compound & case & theory & result \\
\hline
aqueous-phase [Cu(C$_3$H$_3$N$_2$)$_2$]− & linear, singlet, ligand bound by 2 ring N; ligand, in any protonation state: pyrazole & ωB97M-V/SMD//B3LYP-D4 with no outer waters & HOMO eigenvalue -8.600 eV; lowest virtual orbital energy ε$_L$ (possibly a diffuse state) 1.124 eV; solvation energy ΔE$_{solv}$ in implicit solvent -205.1 kJ mol⁻¹; electric dipole moment with respect to the center of mass 3.97 D \\
aqueous-phase [Sn(C$_6$H$_5$O$_7$)(H$_2$O)]− & distorted seesaw, singlet, ligand bound by 1 alcohol O and 2 carboxyl O, protonated at carboxyl O; ligand, in any protonation state: citrate & ωB97M-V/SMD//B3LYP-D4 with no outer waters & HOMO eigenvalue -9.392 eV; lowest virtual orbital energy ε$_L$ (possibly a diffuse state) 0.714 eV; solvation energy ΔE$_{solv}$ in implicit solvent -284.3 kJ mol⁻¹; electric dipole moment with respect to the center of mass 14.09 D \\
[Co(C$_4$H$_4$O$_5$)(H$_2$O)$_3$] species in an aqueous medium & octahedral, quartet, ligand bound by 1 alcohol OH and 2 carboxyl O, protonated at coordinated alcohol O; ligand, in any protonation state: L-malate & ωB97M-V/SMD//B3LYP-D4 with no outer waters & HOMO eigenvalue -9.625 eV; lowest virtual orbital energy ε$_L$ (possibly a diffuse state) 0.552 eV; solvation energy ΔE$_{solv}$ in implicit solvent -286.5 kJ mol⁻¹; dipole magnitude 23.41 D \\
[Si(C$_2$H$_4$NO$_2$)(OH)$_5$]²⁻(aq) & octahedral, singlet, ligand bound by 1 amine N; ligand, in any protonation state: glycinate & ωB97M-V/SMD//B3LYP-D4 with no outer waters & HOMO eigenvalue -9.480 eV; lowest virtual orbital energy ε$_L$ (possibly a diffuse state) 0.925 eV; solvation energy ΔE$_{solv}$ in implicit solvent -869.0 kJ mol⁻¹; electric dipole moment with respect to the center of mass 9.31 D \\
aqueous-phase [Si(C$_6$H$_4$O$_2$)(OH)$_3$]− & trigonal bipyramidal, singlet, ligand bound by 2 phenolic O; ligand, in any protonation state: catecholate & ωB97M-V/SMD//B3LYP-D4 with no outer waters & HOMO eigenvalue -7.741 eV; lowest virtual orbital energy ε$_L$ (possibly a diffuse state) 0.821 eV; solvation energy ΔE$_{solv}$ in implicit solvent -249.6 kJ mol⁻¹; electric dipole moment with respect to the center of mass 8.33 D \\
aqueous [In(H2PO4)(H2O)5]²⁺ & octahedral, singlet, ligand bound by 1 phosphoryl O, protonated at phosphoryl O ×2; ligand, in any protonation state: phosphate & ωB97M-V/SMD//B3LYP-D4 with no outer waters & HOMO eigenvalue -11.236 eV; lowest virtual orbital energy ε$_L$ (possibly a diffuse state) -0.101 eV; solvation energy ΔE$_{solv}$ in implicit solvent -1019.2 kJ mol⁻¹; electric dipole moment with respect to the center of mass 20.95 D \\
aqueous [Al(C5H9NO2)(OH)(H2O)4]²⁺ & octahedral, singlet, ligand bound by 1 carboxyl O, protonated at amine N; ligand, in any protonation state: L-prolinate & ωB97M-V/SMD//B3LYP-D4 with no outer waters & HOMO eigenvalue -10.788 eV; lowest virtual orbital energy ε$_L$ (possibly a diffuse state) 0.382 eV; solvation energy ΔE$_{solv}$ in implicit solvent -862.7 kJ mol⁻¹; electric dipole moment with respect to the center of mass 11.56 D \\
[Al(H$_3$SiO$_4$)$_2$(H$_2$O)$_4$]⁺ in aqueous solution & octahedral, singlet, ligand bound by 2 O, protonated at O ×6; ligand, in any protonation state: silicate & ωB97M-V/SMD//B3LYP-D4 with no outer waters & HOMO eigenvalue -11.207 eV; lowest virtual orbital energy ε$_L$ (possibly a diffuse state) 0.349 eV; solvation energy ΔE$_{solv}$ in implicit solvent -325.3 kJ mol⁻¹; electric dipole moment with respect to the center of mass 3.22 D \\
[Mn(C$_6$H$_4$O$_2$)(H$_2$O)$_4$] species in an aqueous medium & octahedral, sextet, ligand bound by 2 phenolic O; ligand, in any protonation state: catecholate & ωB97M-V/SMD//B3LYP-D4 with no outer waters & HOMO eigenvalue -6.934 eV; lowest virtual orbital energy ε$_L$ (possibly a diffuse state) 0.519 eV; solvation energy ΔE$_{solv}$ in implicit solvent -243.9 kJ mol⁻¹; dipole magnitude 19.05 D \\
[MnCl(H$_2$O)$_5$]2+ (solvent: water) & octahedrally coordinated, four unpaired electrons, S = 2 & ωB97M-V/SMD//B3LYP-D4 with no outer waters & HOMO eigenvalue -11.300 eV; lowest virtual orbital energy ε$_L$ (possibly a diffuse state) -2.809 eV; solvation energy ΔE$_{solv}$ in implicit solvent -994.9 kJ mol⁻¹; electric dipole moment with respect to the center of mass 15.76 D \\
[Pt(C$_2$O$_4$)(H$_2$O)$_2$] species in an aqueous medium & square planar, singlet, ligand bound by 2 carboxyl O; ligand, in any protonation state: oxalate & ωB97M-V/SMD//B3LYP-D4 with no outer waters & HOMO eigenvalue -9.653 eV; lowest virtual orbital energy ε$_L$ (possibly a diffuse state) 0.490 eV; solvation energy ΔE$_{solv}$ in implicit solvent -238.4 kJ mol⁻¹; dipole magnitude 24.89 D \\
[Si(C$_2$H$_3$O$_2$)$_2$(OH)$_4$]²⁻(aq) & octahedral, singlet, ligand bound by 2 carboxyl O; ligand, in any protonation state: acetate & ωB97M-V/SMD//B3LYP-D4 with no outer waters & HOMO eigenvalue -9.628 eV; lowest virtual orbital energy ε$_L$ (possibly a diffuse state) 0.963 eV; solvation energy ΔE$_{solv}$ in implicit solvent -860.1 kJ mol⁻¹; electric dipole moment with respect to the center of mass 10.20 D \\